formula, system, method, remark, log10(r/s⁻¹) for the per-bond rate r at 400 °C and an equilibrium gas pressure of 1 bar, log10(r/s⁻¹) for the per-bond rate r at 900 °C and an equilibrium gas pressure of 1 bar
Zn₂SiO₄ glass, "reaction Zn-O + CH3OH → Zn-OCH3 + H-O of one molecule with one Zn-O bond, single typical site, bond length 2.01 Å, first shell of target Zn: 4 O, of leaving O: 1 Si and 3 Zn, angles to the bond at O: 95°, 123°, 135°", transition-state theory on r2SCAN+rVV10, not checked against measurements; a learned potential made the glass; other bonds change too; the search is unsure in glasses with a metal; includes a lasting rearrangement of the glass; no tunnelling or back reaction, -17.3, -8.5